Within r2SCAN, the (010) surface plane of In(SeO$_{3}$)(OH) in No. 2 (top layer 2 O, then Se, from the bulk band edges) is found to have an ionization potential of 7.25 eV.

Within HSE06, a defect pair of Mg-site Li and a missing O atom (Li$_\text{Mg}$–v$_\text{O}$) in B1 magnesium oxide (remark: shallow levels aren't counted) is found to have a highest stable charge of 1 e and a lowest stable charge of -1 e.

Within HSE06, a native Se interstitial (Se$_\text{i}$) in α-tin selenide (remark: further charges may be stable) is found to have a transition level above valence band (0/-2) of 1.02 eV and a transition level below conduction band (0/-2) of 0.02 eV.

Within r2SCAN, a defect pair of Zn-site Sn and a missing O atom (Sn$_\text{Zn}$–v$_\text{O}$) in wurtzite zinc oxide (remark: Sn_Zn–v_O(+4) may not be converged) is found to have a lowest energy found relative to the nearest pair (charge +4, 3.23 Å apart) of -0.38 eV, a lowest energy found relative to the nearest pair (charge +4, 3.79 Å apart) of -0.73 eV and a lowest energy found relative to the nearest pair (charge +4, 4.57 Å apart) of -0.72 eV.

The (10-10) surface of LaPt2In in P63/mmc (ending in 2 In over LaPt2) was studied in r2SCAN, where its work function equals 3.87 eV.

A hole trapped by its own lattice distortion in PbTi$_{2}$O$_{6}$ in No. 12 was studied in r2SCAN, where its trapping energy equals 0.36 eV, its level above valence band equals 1.59 eV, its distortion energy equals 1.23 eV and its hopping barrier equals 0.23 eV.

A neutral Te vacancy in TaNi2Te2 in Pnma (site 4c at 0.09 0.25 0.89, Te-rich) was studied in r2SCAN+rVV10, where its unrelaxed formation energy equals 2.55 eV and its change of net moment equals 0.0 μB.

Within r2SCAN, the (130) surface plane of Ca$_{2}$BiVO$_{6}$ in No. 36 (top layer CaO, then O) is found to have an outer atoms move out from slab middle (Ca) of -0.32 Å and an outer atoms move out from slab middle (O) of -0.19 Å.

A S antisite on the Cd site (S$_\text{Cd}$) in Cd$_{3}$BeS$_{4}$ in No. 121 (site 2a: 0 0 0) was studied in r2SCAN with HSE06 band edges (remark: further charges may be stable), where its zero phonon line (hole capture at charge -1) equals 1.87 eV, its relaxation energy (hole capture at charge -1) equals 0.76 eV, its mean phonon energy (hole capture at charge -1) equals 22 meV, its lower bound on the Huang Rhys factor (hole capture at charge -1) equals 33.9, its classical barrier to nonradiative capture (hole capture at charge -1) equals 0.40 eV and its emission peak if radiative (hole capture at charge -1) equals 1.11 eV.

Within r2SCAN, the (111) surface plane of FeCo in No. 227 (top layer Fe, then Co) is found to have an outer atoms move out from slab middle (Fe) of -0.12 Å.

The (110) surface plane of ScMgCo$_{4}$ in No. 216 (top layer 2 Co, then ScMgCo$_{2}$) was studied in r2SCAN, where its work function equals 3.90 eV.

Within DD-RSH-CAM, Sc on Mg's site in CuMg2AlSe4 in I-42m (remark: further charges may be stable) is found to have a transition level above valence band (+1/0) of 2.95 eV, a transition level below conduction band (+1/0) of 0.74 eV, a transition level above valence band (0/-1) of 3.62 eV and a transition level below conduction band (0/-1) of 0.07 eV.

Within r2SCAN, a defect pair of Hf-site Ca and Hf-site Sn (Ca$_\text{Hf}$–Sn$_\text{Hf}$) in m-hafnium oxide (remark: the host may rearrange around Ca_Hf–Sn_Hf(0)) is found to have a metastable transition level above valence band (0/-1) of 0.55 eV.

A native H interstitial (H$_\text{i}$) in Cd$_{2}$(SO$_{4}$)(OH)$_{2}$ in No. 15 (Δμ at the growth limit of lowest defect ΔH$_{f}$) was studied in r2SCAN with HSE06 band edges, where its formation energy with Fermi level at valence band top (charge +1) equals -1.64 eV and its formation energy with Fermi level at valence band top (charge -1) equals 5.77 eV.

Within r2SCAN, the (010) surface plane of Ta$_{3}$O$_{7}$F in No. 65 (top layer O, then Ta, from the bulk band edges) is found to have an ionization potential of 6.36 eV.

Within r2SCAN+rVV10, the (001) surface of PtBi2 in Pbca (ending in Bi over Pt) is found to have a tensile surface stress averaged over directions of -0.1 N/m.

Within r2SCAN, the (20$\bar{1}$) surface plane of Ni$_{2}$FeSe$_{4}$ in No. 12 (top layer Se, then Ni) is found to have a moment within spheres of topmost atoms (Ni) of 0.80 μB and a moment within spheres of topmost atoms (Fe) of 3.40 μB.

Within r2SCAN with HSE06 band edges, Al-site Si (Si$_\text{Al}$) in Sr$_{6}$Sc$_{2}$Al$_{4}$O$_{15}$ in No. 5 (Wyckoff position 4c at (0.02, 0.5, 0.23), growth conditions giving the defect its lowest formation energy) is found to have a formation energy with Fermi level at valence band top (charge +1) of -3.86 eV.

Ga on Zr's site next to Ti on Zr's site in monoclinic ZrO2 in P21/c was studied in HSE06 (remark: the host may rearrange around Ga_Zr–Ti_Zr(+2); the host may rearrange around Ga_Zr(+2); the host may rearrange around Ti_Zr(+2)), where its binding energy (positive if they attract) (Fermi level at the host's own trapped hole's level) equals 0.09 eV.

Within r2SCAN, the (110) surface plane of PaC$_{2}$ (protactinium dicarbide) in No. 139 (top layer PaC$_{2}$, then PaC$_{2}$) is found to have an outer atoms move out from slab middle (C) of 0.02 Å and an outer atoms move out from slab middle (Pa) of -0.14 Å.

The (11$\bar{1}$) surface plane of monoclinic praseodymium aluminum borate (top layer 2 O, then O, Al, O and B$_{3}$O$_{2}$) was studied in r2SCAN, where its surface energy equals 0.95 J/m².

Within r2SCAN, the (10$\bar{1}$0) surface plane of RhCu$_{2}$ in No. 164 (top layer a half-occupied layer of Rh, then Cu) is found to have a surface energy of 2.03 J/m².

Within r2SCAN with HSE06 band edges, Pt on Al's site in wurtzite AlN in P63mc is found to have a transition level above valence band (+3/+2) of 0.17 eV, a transition level below conduction band (+3/+2) of 5.43 eV, a transition level above valence band (+2/+1) of 0.87 eV, a transition level below conduction band (+2/+1) of 4.73 eV, a transition level above valence band (+1/0) of 1.83 eV and a transition level below conduction band (+1/0) of 3.77 eV.

The (10-11) surface of HoV6Sn6 in P6/mmm (ending in 2 Sn over 3 V) was studied in r2SCAN, where its tensile surface stress averaged over directions equals 1.5 N/m.